Computed values

F on O's site in amorphous Ga-Zn oxide (Ga:Zn = 1:1), at an O site originally bonded to Ga at 1.85 Å, Ga at 1.89 Å, Zn at 1.97 Å, Fermi level at the conduction band minimum, against ½F2 and ½O2
functional: HISS
remark: a learned potential made the glass; not checked against measurements; one site in one model; includes a lasting rearrangement of the glass
energy of formation for charge state -1: -0.10 eV